Simulation summary

LiNi2P2 (I4/mmm) by PET-OMAD-S (machine-learned potential) => G_VRH 42.09 GPa, Hill-averaged Young's modulus 113.8 GPa, c11 199.0 GPa, c12 62.16 GPa, c13 96.57 GPa, c33 260.6 GPa
L12 Cu3Pt, under biaxial strain of -1.2% in the (001) plane by DFT (PBEsol) => lowest optical phonon frequency at Γ (imaginary shown as negative) 140.7 cm-1
HgPbSrO2ICl (Cm) by DFT (PBEsol) => bulk modulus B0 29 GPa
intermetallic BaIn2 (Imma), (001) plane strained biaxially by +1.5%, remaining dimensions unchanged by MACE-MPA-0 (machine-learned potential) => lowest optical phonon frequency at Γ (imaginary shown as negative) 49.80 cm-1
Pb3ZnS3Se (R3m), using the SnPb3S3Se cell parameters by LAK (remark: doubtful: a control may not isolate what it is meant to, or may not be quite as described) => theoretical smallest valence-to-conduction band gap at the same k-point 1.099 eV
intermetallic Cs2SrPbBi2 (P-4m2) by DFT (PBEsol) => DOS within ~0.2 eV of EF 0.250 states/eV per atom, G_VRH 5.02 GPa, Hill-averaged Young's modulus 13.62 GPa, c11 24.92 GPa, c12 10.34 GPa, c13 12.60 GPa
Sc3AlN4 (scandium aluminum nitride) (Cmmm) by OFR2 => E_form -1.90 eV/atom
NbRh5 (Cmmm), -2.4% biaxial strain in the (001) plane by PET-OMAD-S (machine-learned potential) => energy relative to the unstrained structure 23.46 meV/atom, direction-averaged in-plane stress σip (positive for tension) -11.47 GPa